Simulation summary

Within transition-state theory on rev-vdW-DF2//r2SCAN+rVV10, the reaction MoOF4 → MoOF3* + F* at a full inhibitor layer of acetic acid (bound by AcOH → C2H3O2* + ½ H2; 5.6 per nm²), less one molecule per cell, on clean TiN (100) facet (1.78 nm² supercell, gas pressure 10 Pa) (remark: not checked against measurements; the product can fall back, so it assumes a further step that takes 1 s; with estimated vibrations) is found to have a log₁₀ of the net reaction rate per surface site (s⁻¹) at 250 °C, side reactions ignored of -6.1, a log₁₀ of the net reaction rate per surface site (s⁻¹) at 400 °C, side reactions ignored of -4.7 and a log₁₀ of the net reaction rate per surface site (s⁻¹) at 550 °C, side reactions ignored of -3.8.
Within r2SCAN+rVV10, a freestanding AlN thin film with (112̄0) orientation and 7 cation layers derived from the wurtzite structure (P63mc) (uncovered surfaces) (remark: not checked against measurements) is found to have a mid-film polar off-centering as a proportion of bulk, measured along the bulk off-centering direction of 102 %, a magnitude of the in-plane cation–anion polar displacement at the film center of 0.598 angstrom and an absolute out-of-plane polar displacement of the cations with respect to the anions at mid-film of 0.000 angstrom.
the perovskite polymorph of LaScO₃ (coherent (001) layer, biaxial misfit strain u_m = 0%, single Pnma domain, pseudo-cubic axes ordered a ≤ b, strain-clamped response at 0 K) was studied in DFT-LDA (remark: not checked against measurements), where its relative permittivity normal to the film between −1 and +1 MV/cm equals 29.5, its P_ind normal to the film (E = 1 MV/cm) equals 2.52 μC/cm² and its electrostatic energy density stored at 1 MV/cm along the film normal equals 1.26 J/cm³.
Within RPBE ΔSCF on r2SCAN+rVV10 geometries, a Ti atom (in Cl3Ti; bonded to 3 Cl, and to 3 Si and 4 Ni of the surface) of reacted TiCl4 (split into Cl3Ti (on Ni and Si) and Cl (on Si)) on clean NiSi(010) (Pnma setting, b the shortest axis) (adsorption density 0.89 nm⁻²) (remark: not checked against measurements; the thin slab distorts; the surface is metastable, as it has a lower form; other products may be lower; less sure for a transition metal in a compound) is found to have a ΔE_B(Ti 2p3/2) relative to Ti bound to 4 Cl in TiCl₄(g), with the adsorbate-free work function φ added to the Fermi-referenced E_B of -5.56 eV.
Within optB88-vdW//r2SCAN+rVV10, the reaction O-H* + Ru(tmm)(CO)3 → O-Ru(CO)3(tmm·H)* (Ru(tmm)(CO)3 = tricarbonyl(trimethylenemethane)ruthenium) at a full inhibitor layer of bis(dimethylamino)dimethylsilane (bound by SiMe2(NMe2)2 + H* → SiC4H12N* + C2H7N; 1.9 per nm²), less one molecule per cell, on model Ru native oxide: disordered RuO₂ overlayer on Ru(0001), 3.8 OH per nm² (slab cell with a surface area of 1.57 nm²) (remark: not checked against measurements; from a constrained structure, not a true saddle; its electronic state is in doubt; one patch of a glass that a learned potential made; the true top may be higher) is found to have a transition-state energy referenced to the reactants at infinite separation of -0.12 eV, an activation barrier from the adsorbed state of 0.88 eV and a ΔE_TS, inhibited minus uninhibited surface, each at its best site of 0.07 eV.
The point defect Cᵢ in baddeleyite-type HfO₂ (total spin moment of 1 μB in the -1 charge state and 0 μB in the -2 charge state, with a metastable structure in the -1 charge state) was studied in r2SCAN + one-dimensional multiphonon theory with HSE06 coupling (remark: one charge is never the lowest (negative U); the host also self-traps holes; from an extrapolated curve; other routes probably dominate; such values missed their lab check badly, and real capture can be far faster), where its hole capture cross section by direct multiphonon emission at 300 K for the defect in charge state -2 equals 4.9e-20 cm².
Within ωB97M-V/SMD//B3LYP-D4 with 12 explicit outer waters, [HfF₄(H₂O)₂] dissolved in water (octahedral, S = 0) is found to have a total IAO charge on the outer water molecules of 0.27 e.
Ti/graphene (single adatom) was studied in r2SCAN+rVV10, where its d_min(adatom–C) at the lowest-energy adsorption site equals 2.36 angstrom, its height h at the preferred adsorption site, above the top atom of the clean surface equals 1.87 angstrom, its Bader charge at the most stable site equals 0.82 e and its magnitude of the adatom's Hirshfeld magnetic moment (spin only) at the lowest-energy site equals 2.63 μB.
the gas-phase dissociation AlH2(vinyl) → AlH2 + C2H3 was studied in r2SCAN-D4//ωB97X-D3(BJ) (remark: not checked against measurements), where its bond dissociation energy at 0 K equals 3.59 eV.
Within scalar-relativistic r2SCAN, a free pair of neutral neon and iron atoms (lowest-lying state found, measured from the free-atom dissociation limit) (remark: not checked against measurements) is found to have an interaction energy at a separation of 1 Å of 43.65 eV, an interaction energy at a separation of 1.1 Å of 27.46 eV, an interaction energy at a separation of 1.2 Å of 17.28 eV, an interaction energy at a separation of 1.3 Å of 10.79 eV, an interaction energy at a separation of 1.4 Å of 6.616 eV and an interaction energy at a separation of 1.5 Å of 4.090 eV.
A Ga atom (neighbours O at 1.82, 1.84, 1.97 and 2.02 Å; H at 1.95 Å; nearest metal Zn at 2.89 Å; 1.95 Å from the defect) at interstitial H (charge 0; as H on metal; nearest metals Zn at 1.7 Å, Ga at 2.0 Å, Zn at 3.3 Å, Zn at 3.7 Å and In at 3.7 Å) in amorphous InGaZnO4 of low density (4.75 g/cm³) was studied in r²SCAN (remark: a learned potential made the glass; the structure isn't a minimum in HSE06; this form is never the stable one in HSE06), where its integrated s spin density within the atom's PAW sphere equals -0.006 electrons, its spin-up minus spin-down p occupancy of the atom's PAW sphere equals -0.001 electrons and its d-projected spin population within the atomic PAW sphere equals 0.013 electrons.
The reaction B-N + H2 → B-H + H-N of one molecule with one B-N bond in a-SiBCN containing 8 at.% H (Si₂₈B₂₄N₅₄C₈H₁₀ cell) (one 1.46 Å B–N linkage selected for low TS energy, attack at the B center bearing 1 N and 2 C, leaving N shared by 1 B and 2 Si at 98° and 130° to the linkage) was studied in r2SCAN+rVV10 (remark: barely checked against measurements; the glass is a bond-switching model; this glass's gap and easiest reactions may be those of defects; probably about 0.2 eV too low, to judge by coupled cluster on molecules; the attacked bond doesn't fully break), where its transition state energy E_TS (referenced to the free gas and pristine glass) equals 0.99 eV and its energy barrier relative to the most stable pre-reaction complex at the bond equals 1.15 eV.
Within r2SCAN+rVV10, the reaction O-SiH2(NEt2)* + OH → O-SiH(NEt2)* + H2O (hydrogen abstraction by a radical; following O-H* + SiH2(NEt2)2 → O-SiH2(NEt2)* + HNEt2; the grafted Si is bonded to one O of the surface) on α-cristobalite SiO₂(101) surface with 4.9 single silanol groups/nm² (lateral cell size 1.63 nm²) (remark: not checked against measurements; no saddle was found) is found to have an activation barrier (from the start of the path) of 0.00 eV and an overall activation energy (maximum energy increase from any state to any later state, including desorption) of 0.64 eV.
the gas-phase reaction Hf(MeCp)Et3 → Hf(MeCp)HEt2 + C2H4 was studied in transition-state theory on CCSD(T)//ωB97M-V (remark: not checked against measurements; the saddle lies below the separated products), where its log10 of the first-order rate coefficient at the high-pressure limit, in s⁻¹, at 200 °C equals -0.6, its log10 of the first-order rate coefficient at the high-pressure limit, in s⁻¹, at 300 °C equals 1.6 and its log10 of the first-order rate coefficient at the high-pressure limit, in s⁻¹, at 400 °C equals 3.2.
Within RPBE ΔSCF on r2SCAN+rVV10 geometries, an S atom (bonded to 2 H, and to 2 Mo of the surface) of intact adsorbed H2S on clean Mo(110) (adsorption density 0.89 nm⁻²) (remark: not checked against measurements; at best metastable, as a reacted form is lower) is found to have a ΔE_B(S 2p3/2) relative to S bound to 2 H in H₂S(g), with the adsorbate-free work function φ added to the Fermi-referenced E_B of -1.58 eV.
single In atom on bicrystalline freestanding monolayer h-BN, 21.8° tilt boundary, 5-7 ring structure with B-B bonds (binding site reached from above, in-plane periodic sheet, 96 atoms per cell excluding the adatom) was studied in HSE06+rVV10 on r2SCAN+rVV10 geometries (remark: the cell has a second, opposite boundary), where its ε_HOMO relative to E_vac on the atom's side equals -3.51 eV and its LUMO level, with the atom-side vacuum level as zero equals -2.22 eV.
the reaction RhO(Cp)* → RhO* + (Cp)* on Rh(111) was studied in harmonic transition-state theory on RPBE//rev-vdW-DF2 (remark: DFT didn't follow the whole path), where its log10 of the forward rate constant in s⁻¹ at 200 °C equals 0.7, its log10 of the forward rate constant in s⁻¹ at 300 °C equals 2.7, its log10 of the forward rate constant in s⁻¹ at 400 °C equals 4.2 and its log10 of the reverse rate coefficient in s⁻¹ per surface site at 300 °C, for unit coverages of the reacting species equals 8.5.
Within PBE0-D3(BJ)//ωB97X-D3(BJ), the gas-phase dissociative electron attachment e⁻ + SrBr2 → SrBr + Br⁻ (remark: not checked against measurements) is found to have an E_th (thermochemical, 0 K) of 0.98 eV.
Within r²SCAN, the point defect Ta_Si in β-Si₃N₄ (global-minimum configuration found for each charge state) (remark: not checked against measurements) is found to have an Ω_rel at q = 0 of 10.6 Å^3.
The point defect Zr_B in cubic BAs (best-case growth conditions for incorporation, μ_Zr = -2.88 eV and μ_B = -0.24 eV with the elemental standard states as zero) was studied in r2SCAN with HSE06 band edges (remark: not checked against measurements), where its defect formation energy ΔH_D,q (q = +1, E_F = E_V) equals 5.39 eV, its defect formation energy ΔH_D,q (q = -1, E_F = E_V) equals 8.62 eV and its ΔH_f (E_F = E_VBM + E_g/2) equals 6.31 eV.
Within HSE06 ΔSCF on r2SCAN geometries, a vacancy of O next to a vacancy of Zn in wurtzite ZnO (space group P63mc) (charge 0, atom: Zn with 3 O at 1.89 to 1.90 Å, 2.4 Å from the defect) (remark: such values missed their lab check, which had only other elements) is found to have a Zn 2p core-level binding energy shift from the defect-free crystal of 1.18 eV.
the aqueous cleavage of the Ge-N bond of Ge(OH)3-NHGeH3 (a cluster model of germanium oxynitride) by HF with H3O⁺ (associative mechanism, 3 additional explicit waters, preformed etchant complex at 1 mol/L) was studied in r2SCAN-D4/SMD//B3LYP-D4 (remark: this method missed its lab check), where its Gibbs energy of activation at 25 °C taken as the largest increase from the reactants or any preceding minimum equals 57.3 kJ/mol and its log10(k_Eyring/s⁻¹) per bond at 25 °C with 1 mol/L pre-associated etchant equals 2.8.
An added F atom (bonded to 3 Hf at 2.09 to 2.60 Å; 1.6 Å into the amorphous HfO2 from the interface) at an O vacancy with added F (charge -1; 1.6 Å into the amorphous HfO2 from the interface) in a stack of amorphous HfO₂/amorphous SiO₂ heterostructure was studied in HSE (remark: one small model of the interface; includes a wider rearrangement of the stack; atoms move off their sites), where its IAO partial charge on F in the ground state equals -0.48 e.
the reaction of water with SiF₃-OGe(OH)₃ (SiGe oxide cluster model) that breaks the Si–O bond in aqueous solution (+3 explicit H2O, pure H2O, associative) was studied in ωB97M-V/C-PCM//B3LYP-D4 (remark: this method missed its lab check), where its Gibbs energy of activation at 25 °C taken as the largest increase from the reactants or any preceding minimum equals 32.7 kJ/mol and its log10 of the pseudo-first-order Eyring rate constant per bond in s⁻¹ at 25 °C in pure water equals 7.1.